Within r2SCAN, a neutral vacant tungsten site (Va_W) (site 3 of 4) in W4NbTa2 [Cm] (supercell of 28 atoms) is found to have an average DOS within approximately ±0.4 eV of the Fermi level of 0.721 states/eV per atom. A neutral vacant silver site (Va_Ag) (site 1 of 2) in Ag4GeSb3Te8 [R-3m] (supercell of 32 atoms) was studied in r²SCAN-L, where its average DOS within approximately ±0.4 eV of the Fermi level equals 0.347 states/eV per atom. A neutral N vacancy (next to 5 Ta) in Ta2MoN3 [Pmc21] (24-atom cell) was studied in r2SCAN, where its average DOS within approximately ±0.4 eV of the Fermi level equals 0.491 states/eV per atom. Ga3Al3AuLa [P4mm] was studied in WC, where its average DOS within approximately ±0.4 eV of the Fermi level equals 0.264 states/eV per atom. Within r2SCAN, Au4Cu4Ge [I4/mmm] is found to have an average DOS within approximately ±0.4 eV of the Fermi level of 0.287 states/eV per atom. Within HSE06, a neutral molybdenum-on-germanium antisite (Mo_Ge) (next to 2 Ge, 1 Mo and 5 Pd) in Pd2MoGe3 [Pmc21] (supercell of 24 atoms) is found to have an average DOS within approximately ±0.4 eV of the Fermi level of 0.271 states/eV per atom. A neutral rhodium-on-vanadium antisite (Rh_V) (site 2 of 4) in RhV15 [Pm-3m] (supercell of 32 atoms) was studied in HSE06, where its average DOS within approximately ±0.4 eV of the Fermi level equals 0.985 states/eV per atom. Within r²SCAN+SOC, Si substituting for Ge in TiVGe [P4/nmm] (1 in 8) is found to have an average DOS within approximately ±0.4 eV of the Fermi level of 0.565 states/eV per atom. Co3Ti5 [P4/mmm] was studied in BLYP, where its average DOS within approximately ±0.4 eV of the Fermi level equals 1.003 states/eV per atom and its largest local magnetic moment (spin contribution) equals 0.000 Bohr magnetons. Within HSE06, BiIn6Ti15As2 [Fmmm] is found to have an average DOS within approximately ±0.4 eV of the Fermi level of 0.544 states/eV per atom. A neutral Ti-on-Pt antisite (site 1 of 2) in TiSnPt2Se8 [P3m1] (36-atom cell) was studied in r2SCAN, where its average DOS within approximately ±0.4 eV of the Fermi level equals 0.237 states/eV per atom. AlB2 [P-3m1] was studied in r2SCAN, where its average DOS within approximately ±0.4 eV of the Fermi level equals 0.112 states/eV per atom. Within r²SCAN+SOC, Hf12ZrAl3 [P4/mmm] is found to have an average DOS within approximately ±0.4 eV of the Fermi level of 0.949 states/eV per atom. Within HSE06, InRh3Mg3 [R-3m] is found to have an average DOS within approximately ±0.4 eV of the Fermi level of 0.218 states/eV per atom. Within OFR2, a neutral vacant barium site (Va_Ba) in Ag6Ba2As5 [I4/mmm] (supercell of 26 atoms) is found to have an average DOS within approximately ±0.4 eV of the Fermi level of 0.301 states/eV per atom. A neutral vacant calcium site (Va_Ca) (site 2 of 2) in YCa2SrSe4 [P2/m] (supercell of 32 atoms) was studied in AM05, where its average DOS within approximately ±0.4 eV of the Fermi level equals 0.208 states/eV per atom. Within HSE06, GaPt2Ti3 [P4/mmm] is found to have an average DOS within approximately ±0.4 eV of the Fermi level of 0.691 states/eV per atom. Within r2SCAN, a neutral vacant lead site (Va_Pb) (4-fold site) in BiPb3Pt [P42/mnm] (supercell of 40 atoms) is found to have an average DOS within approximately ±0.4 eV of the Fermi level of 0.431 states/eV per atom. ZrPt5As [P4/mmm] was studied in r2SCAN, where its average DOS within approximately ±0.4 eV of the Fermi level equals 0.398 states/eV per atom. Within r²SCAN+D3(BJ)-ATM+SOC, Al3W [C2/m] is found to have an average DOS within approximately ±0.4 eV of the Fermi level of 0.162 states/eV per atom. ordered Zr0.625Ti0.375Se [Cm] was studied in r2SCAN, where its average DOS within approximately ±0.4 eV of the Fermi level equals 0.434 states/eV per atom. Fe substituting for Co (site 1 of 3) in Co2Pt3Ni [P4/mmm] (12.5% Fe) was studied in r2SCAN, where its average DOS within approximately ±0.4 eV of the Fermi level equals 0.876 states/eV per atom, its spin polarization P close to the Fermi level equals -61.03 %, its net magnetic moment of the simulation cell (spin only) equals 25.7 Bohr magnetons and its largest local magnetic moment (spin contribution) equals 3.382 Bohr magnetons. BiSbAs2 [R3m] was studied in vdW-DF2, where its average DOS within approximately ±0.4 eV of the Fermi level equals 0.159 states/eV per atom. Sb substituting for Sn in Mg3Au4Sn [Im-3m] (1 in 4) was studied in TM, where its average DOS within approximately ±0.4 eV of the Fermi level equals 0.290 states/eV per atom.